Calculated properties

| formula | symmetry | case | method | remark | result |
|---|---|---|---|---|---|
| amorphous InGaZnO₄ | - | O atom (bonded to 2 In and 1 Ga; 2.69 Å from the defect) at interstitial H (charge -1; as a hydroxyl; nearest metals Ga at 2.3 Å, In at 2.8 Å, In at 2.9 Å, In at 3.2 Å and In at 3.3 Å) | LAK on r2SCAN geometries | such values missed their lab check; a learned potential made the glass; it may ionize in a larger cell; metals trap two of the electrons, and in HSE06 such forms are almost never as stable as charge +1 | ¹⁷O QCC (C_Q) 4.79 MHz |
| bixbyite indium oxide | - | Ca dopant on an In site, charge -1, on the In site with 6 O at 2.18 Å, atom: O with 3 In at 2.09 to 2.20 Å and 1 Ca at 2.31 Å, 2.3 Å from the defect | PBEsol ΔSCF on r2SCAN geometries | such values missed their lab check | O 1s core-level shift (CLS) referenced to the ideal bulk crystal -0.65 eV |
| amorphous SiO2 with 4.1 OH per nm² | - | reaction O-H* + Hf(MeCp)2Me(OMe) → O-Hf(MeCp)2(OMe)* + CH4 (Hf(MeCp)2Me(OMe) = methoxo(methyl)bis(methylcyclopentadienyl)hafnium) at a full inhibitor layer of butylphosphonic acid (bound by BuPO3H2 + OH* → PC4H10O3* + H2O; 3.4 per nm²), less one molecule per cell,, 1.45 nm² cell, gas at 10 Pa | transition-state theory on rev-vdW-DF2//r2SCAN+rVV10 | not checked against measurements; a spectator ligand has slipped on or left its metal; one patch of a glass that a learned potential made; the slab has a lower form; with estimated vibrations | lg(k/s⁻¹) for the reaction starting from the adsorbed state, 250 °C -1.9 |
| Al₈Mo₃ | C2/m | Al_Mo–V_Mo defect complex, cell with β = 101° | DFT (r2SCAN) | not checked against measurements; a lower path may exist; uses lower magnetic states in which it wasn't relaxed; the path runs obliquely to this direction | saddle-point volume minus initial-state volume for a jump along c 6.9 Å3; magnitude of the imaginary frequency at the saddle point along c 4.8 THz |